With DFT (PBEsol), we obtain for PbB2SnO6 (space group R-3) a volume of 12.1 Å³/atom.